Calculated properties

Pd2Au8Ag, (110) slab, roughly 8 angstroms thick, using the ordered phase's crystallographic axes, outermost gold atoms replaced by copper; hybrid DFT (HSE06); work function 4.75 eV
PdCuZnAl (P4mm); MACE-MPA-0 (machine-learned potential); energy of formation -0.45 eV/atom
trigonal Ba3Hf2VO9 (P-3m1); SOGGA (remark: doubtful); density of states within about 0.4 eV of the Fermi level 0.222 states/eV per atom
tetragonal CsRb4Br5 (I4/mmm); DFT (PBEsol); elastic constant C33 32.37 GPa; elastic constant C44 3.72 GPa; Poisson's ratio (Hill average) 0.291; longitudinal speed of sound in a polycrystal 2.522 km/s; transverse speed of sound in a polycrystal 1.370 km/s; elastic Debye temperature 131.4 K